Task: estimate the PBEsol result for Cd2Al5 in I4/mmm.
Answer: lattice parameter a 2.927 Å and cell length c 29.31 Å

Task: estimate the PBE result for an Ag-for-Pd substitution in Sr2Pd2In in C2/c (doped with 25% silver).
Answer: lattice parameter a 10.73 Å, b 6.130 Å, cell length c 8.491 Å, average distance from the dopant site to its 3 nearest neighbors 2.886 Å and relative change in volume per atom 2.852 %

Q: What does PBE give for Sc2InAl2N5 in R-3m?
A: The lattice parameter a is 3.104 Å and the cell length c is 38.10 Å.

Q: What does PBEsol give for Be substituting for Al in In2GaAlAs4 in I-4 (1 in 4)?
A: The lattice parameter a is 5.834 Å, the cell length c is 11.68 Å, the average distance from the dopant site to its 4 nearest neighbors is 2.277 Å and the relative change in volume per atom is -1.823 %.